Calculated properties

TiPt2Cu (space group I4/mmm, tetragonal) by rSCAN (remark: doubtful: it includes the strain energy of another functional's geometry) => energy of formation -0.82 eV/atom
CoAu2AgIn (space group P3m1, trigonal) by PET-OMat-S (machine-learned potential) => elastic constant C44 24.09 GPa, Poisson's ratio (Hill average) 0.418, longitudinal speed of sound in a polycrystal 3.064 km/s, transverse speed of sound in a polycrystal 1.150 km/s, elastic Debye temperature 145.4 K
Ti2MoB6 (space group P6/mmm) by MACE-MPA-0 (machine-learned potential) => bulk modulus 291 GPa
IrAl4 (space group R-3m, rhombohedral) by HISS => density of states within about 0.2 eV of the Fermi level 0.326 states/eV per atom